gas-phase dissociative electron attachment e⁻ + SiMe2(OSiH3) → SiMe(OSiH3)⁻ + CH3 | B2GP-PLYP-D3(BJ)//ωB97X-D3(BJ) (remark: not checked against measurements) | thermochemical threshold at 0 K: 1.97 eV
the gas-phase dissociative electron attachment e⁻ + RuOCl4 → RuCl4 + O⁻ | PBE0-D3(BJ)//ωB97X-D3(BJ) (remark: not checked against measurements; a ground state's spin is unsure) | thermochemical threshold at 0 K: 1.71 eV
gas-phase dissociative electron attachment e⁻ + SbH2(tBu) → SbH2⁻ + tBu | r²SCAN-D4//ωB97X-D3(BJ) (remark: not checked against measurements) | thermochemical threshold at 0 K: 0.49 eV
gas-phase dissociative electron attachment e⁻ + Ta(O)H(OiPr)2 → TaH(OiPr)2⁻ + O | ωB97M-V//ωB97X-D3(BJ) (remark: not checked against measurements) | thermochemical threshold at 0 K: 8.13 eV
the gas-phase dissociative ionization e⁻ + WH2F4 → WH2F3⁺ + F + 2 e⁻ | ωB97M-V//ωB97X-D3(BJ) (remark: not checked against measurements) | thermochemical threshold at 0 K: 13.46 eV
electron-induced heterolytic cleavage C$_2$F$_5$Cl → CF$_2$ClCF$_2$⁺ + F⁻ in the gas phase, parent molecule: chloropentafluoroethane | ωB97M-V//ωB97X-D3(BJ) (remark: not checked against measurements) | thermochemical threshold at 0 K: 10.84 eV
gas-phase dissociative ionization e⁻ + 4-MeC6H4NH2 → C6H6N (SMILES Nc1cc[c]cc1) + CH3⁺ + 2 e⁻, parent molecule: 4-methylaniline | ωB97M-V//ωB97X-D3(BJ) | thermochemical threshold at 0 K: 14.21 eV
the gas-phase dissociative ionization e⁻ + MgBr(OH) → MgBr + OH⁺ + 2 e⁻ | ωB97M-V//ωB97X-D3(BJ) (remark: not checked against measurements) | thermochemical threshold at 0 K: 17.62 eV
gas-phase dissociative electron attachment e⁻ + FeCpMe(CO) → FeCp(CO) + CH3⁻ | ωB97M-V//ωB97X-D3(BJ) (remark: not checked against measurements) | thermochemical threshold at 0 K: 1.83 eV
the gas-phase dissociative ionization e⁻ + TeH(iPr) → Te(iPr) + H⁺ + 2 e⁻ | r²SCAN-D4//ωB97X-D3(BJ) (remark: not checked against measurements; a structure keeps a stray imaginary mode) | thermochemical threshold at 0 K: 16.28 eV
electron-impact cracking of Ir(O$_2$CH)$_2$ gas to Ir(O$_2$CH)⁺ + O$_2$CH + 2e⁻ | PBE0-D3(BJ)//ωB97X-D3(BJ) (remark: not checked against measurements) | thermochemical threshold at 0 K: 12.96 eV
gas-phase DEA reaction P(O)H + e⁻ → PH⁻ + O | PBE0-D3(BJ)//ωB97X-D3(BJ) (remark: not checked against measurements) | thermochemical threshold at 0 K: 4.62 eV
SiClBr⁺ formation from gas-phase SiCl$_2$Br (e⁻ + SiCl$_2$Br → SiClBr⁺ + Cl + 2e⁻) | r²SCAN-D4//ωB97X-D3(BJ) (remark: not checked against measurements) | thermochemical threshold at 0 K: 12.29 eV
gas-phase dissociative ionization e⁻ + YMe2(OH) → YMe(OH) + CH3⁺ + 2 e⁻ | CCSD(T)//ωB97X-D3(BJ) (remark: not checked against measurements) | thermochemical threshold at 0 K: 12.58 eV
Pd(PF$_3$)$_2$⁻ formation through loss of neutral PF$_3$ in DEA to gaseous Pd(PF$_3$)$_3$ | r²SCAN-D4//ωB97X-D3(BJ) (remark: not checked against measurements) | thermochemical threshold at 0 K: 0.18 eV
gas-phase ion-pair formation e⁻ + AsHMe2 → AsHMe⁺ + CH3⁻ + e⁻ | B2GP-PLYP-D3(BJ)//ωB97X-D3(BJ) (remark: not checked against measurements) | thermochemical threshold at 0 K: 11.17 eV
gas-phase dissociative electron attachment e⁻ + SeH(OiPr) → Se(OiPr)⁻ + H | ωB97M-V//ωB97X-D3(BJ) (remark: not checked against measurements) | thermochemical threshold at 0 K: 1.09 eV
gas-phase ion-pair formation e⁻ + IrMe2 → IrMe⁺ + CH3⁻ + e⁻ | r²SCAN-D4//ωB97X-D3(BJ) (remark: not checked against measurements) | thermochemical threshold at 0 K: 11.03 eV
gas-phase dissociative ionization e⁻ + CH2=CMeCOOMe → CH3C(CH2)CO2⁺ (as loosely held pieces) + CH3 + 2 e⁻, parent molecule: methyl methacrylate | PBE0-D3(BJ)//ωB97X-D3(BJ) | thermochemical threshold at 0 K: 12.64 eV
free-electron attachment to gas-phase V(NH$_2$) producing the atomic vanadium anion and neutral NH$_2$ | r²SCAN-D4//ωB97X-D3(BJ) (remark: not checked against measurements) | thermochemical threshold at 0 K: 3.05 eV
gas-phase ion-pair formation e⁻ + InMe2Br → InMe2⁺ + Br⁻ + e⁻ | CCSD(T)//ωB97X-D3(BJ) (remark: not checked against measurements) | thermochemical threshold at 0 K: 6.39 eV
gas-phase dissociative ionization e⁻ + TeEtCl → TeEt + Cl⁺ + 2 e⁻ | r²SCAN-D4//ωB97X-D3(BJ) (remark: not checked against measurements) | thermochemical threshold at 0 K: 15.70 eV
gas-phase dissociative electron attachment e⁻ + Mo(CO)(CNMe) → Mo(CNMe)⁻ + CO, CNMe: methyl isocyanide | CCSD(T)//ωB97X-D3(BJ) (remark: not checked against measurements; some of this molecule's thresholds have a large triples correction; a ground state's spin is unsure) | thermochemical threshold at 0 K: 0.53 eV
gas-phase dissociative ionization e⁻ + c-C4H8 → C4H7⁺ (SMILES [CH]1CCC1) + H + 2 e⁻, parent molecule: cyclobutane | PBE0-D3(BJ)//ωB97X-D3(BJ) | thermochemical threshold at 0 K: 11.00 eV